Calculated properties

Calculations on the band of the twist of SiH2 bonded to two Si (one mode per cell) at the reacting site before the step Cl* + H* → HCl(g) (with one atom from each of two neighbouring top atoms that aren't dimerised (SiH-Cl and SiH-H); each site atom also has an outer H) on Si(001)-(2×1) slab with the remaining surface sites passivated by hydrogen (lateral cell size 2.4 nm²) with rev-vdW-DF2 yield a harmonic frequency of 578 1/cm.
Calculations on the band of the rock of CH3 bonded to Si (mixed with the antisymmetric Si-C stretch of CH3 bonded to Si; the 2nd highest in wavenumber of 3 such; 2 modes per cell) at the reacting site after the step O-H* + SiMe3(OEt) → O-SiMe3* + EtOH on amorphous SiO2 with 4.1 OH/nm² (lateral cell size 1.5 nm²) with r²SCAN+rVV10 (remark: such values missed their lab check in r2SCAN+rVV10; one small patch, and a learned potential made the glass; the product may have lower forms) yield an intensity-weighted band center in the harmonic approximation of 769 1/cm and a ν̃_harm with H replaced by ²H of 626 1/cm.